Computed values

* SnCd3Se2Te2 (P4mm, tetragonal), uniaxial strain ε = -0.8% along [110]: DFT-PBE N(E) within ~0.2 eV of EF 0.255 states/eV per atom
* Si3C2Ge (I-4m2, tetragonal), -4.5% (001) biaxial strain: vdW-DF-cx N(E) within ~0.2 eV of EF 0.275 states/eV per atom
* CsCl-type ScCd: DFT-PBE N(E) within ~0.2 eV of EF 1.063 states/eV per atom, average Fermi velocity 3.367 10⁵ m/s, polycrystalline shear modulus in the Voigt-Reuss-Hill approximation 33.28 GPa, Young's modulus (Voigt–Reuss–Hill average) 85.87 GPa, second-order elastic constant C11 87.18 GPa, second-order elastic constant C12 58.77 GPa
* MoReS3Se (P3m1), +1.5% biaxial strain in the (0001) plane: PBE+D3(BJ) N(E) within ~0.2 eV of EF 0.480 states/eV per atom, total energy per atom referenced to zero strain 4.180 meV atom⁻¹, mean biaxial stress (tension positive) 2.598 GPa